Simulation summary

With ωB97X-D3(BJ), we obtain for gaseous Ru(CO)3(OH2)⁺ (doublet, cation of: aquatricarbonylruthenium) a highest Hirshfeld spin population on one carbonyl ligand of 0.01 and a Hirshfeld spin population on the aqua ligand of 0.0.
Calculations on the aqueous cleavage of the Ge-S bond of Ge(OH)3-SGeH3 (a cluster model of sulfur-passivated germanium) by HF with H3O⁺ (associative reaction path, 1 M etchant as a preformed complex, 3 added explicit waters) with LC-ωPBE-D3(BJ)/SMD//B3LYP-D4 (remark: this method missed its lab check; the change with temperature is unreliable) yield a log10 of the Eyring rate per bond in s⁻¹ (80 °C, 1 mol/L of preassociated etchant) of 0.6.
Calculations on Pca2₁ HfO2 with 12.5% Ta on cation sites and 6.25% N on anion sites (zero external stress, random alloy modelled by one Hf28Ta4O60N4 SQS) with r2SCAN+rVV10 yield a mean static permittivity (at fixed strain) of 22.6, a static permittivity along the long axis a (at fixed strain) of 20.2, a static permittivity along b (at fixed strain) of 23.9 and a static permittivity along the polar axis c (at fixed strain) of 23.8.
Calculations on one NH3 molecule in phosphosilicate glass with one P to eight Si (modelled as Si32P4O74) with PBE0-D3(BJ) on r2SCAN+rVV10 geometries (remark: not checked against measurements; the glass is a bond-switching model; in some cells a lower path may be missing) yield a barrier to permeation (highest point of the easiest path through the glass, relative to the free gas, median over 5 cells) of 0.17 eV and a barrier to diffusion (highest point of the easiest path through the glass, relative to the lowest site, median over 5 cells) of 1.06 eV.
With B2GP-PLYP-D3(BJ)//ωB97X-D3(BJ), we obtain for the gas-phase dissociative ionization e⁻ + SnH2(iPr) → SnH(iPr) + H⁺ + 2 e⁻ (remark: not checked against measurements) a thermochemical threshold energy at 0 K of 15.50 eV.
With r2SCAN, we obtain for an O atom (bonded to 3 In and 1 Zn; 2.46 Å from the defect) at an O vacancy (charge +2; the missing O was bonded to 4 In; nearest metals In at 2.2 Å, In at 2.4 Å, In at 2.4 Å, In at 2.4 Å and Zn at 3.6 Å) in amorphous mixed oxide of indium, gallium and zinc in the atomic proportions 5:1:3 (remark: such values missed their lab check; a learned potential made the glass; the sign means little, as η is near 1) a quadrupole coupling C_Q of ¹⁷O of 2.83 MHz and a field-gradient asymmetry η of 0.95.
Calculations on a Zn atom (bonded to 4 O; 3.05 Å from the defect) at interstitial H (charge -1; as H on metal; nearest metals Zn at 1.7 Å, In at 2.0 Å, Ga at 2.5 Å, Zn at 3.0 Å and In at 3.1 Å) in amorphous mixed oxide of indium, gallium and zinc in the atomic proportions 4:2:3 with LAK on r2SCAN geometries (remark: such values missed their lab check; a learned potential made the glass; usually not the lowest form at this charge; includes a lasting rearrangement of the glass) yield a quadrupole coupling C_Q of ⁶⁷Zn of -21.5 MHz.
Calculations on the initial uptake of HfI4 with no inhibitor on non-crystalline WO3 bearing 4.1 surface OH per nm² to mimic the native oxide of W metal in comparison with non-crystalline SiO2 bearing 4.1 surface OH per nm² (10 Pa precursor partial pressure) with transition-state theory on rev-vdW-DF2//r2SCAN+rVV10 (no better than guessing on published processes) (remark: this method missed its lab check on sticking probabilities; first steps on ideal surfaces, not a film's selectivity; one patch of a glass that a learned potential made; the limits are for a further step that takes 1 s or no time; the reference surface relaxed to a lower form; the slab has a lower form; this approach missed its lab check on selectivity) yield a lower limit of log10 of the uptake rate on oxidised W over that on SiO2 (350 °C) of -1.2 and a upper limit of log10 of the uptake rate on oxidised W over that on SiO2 (350 °C) of 0.1.